Calculated properties

* gas-phase dissociative ionization e⁻ + Nb(O)H(OiPr)2 → Nb(O)H(OiPr) + OiPr⁺ (rearranged) + 2 e⁻: PBE0-D3(BJ)//ωB97X-D3(BJ) (remark: not checked against measurements) thermochemical threshold at 0 K 10.47 eV
* Al replacing Si at the coherent interface between C54-TiSi₂(001) and O-terminated α-quartz SiO₂(0001), one solute atom per 0.59 nm², matched at 1:1 surface cells, rotated by 0.1°, SiO2 strained by -2.9% and -3.4%, with a the shortest axis and c the longest: RPBE (remark: the same calculation in r2SCAN missed its lab check; an idealized interface, with no sites tried inside the SiO2; the conductor would break within itself first; the fracture surfaces are metastable; the bare oxygen-rich face may have a lower form) change in Griffith work of interfacial separation per solute atom (Rice-Wang, negative if embrittling), solute on the TiSi₂ fracture surface 1.00 eV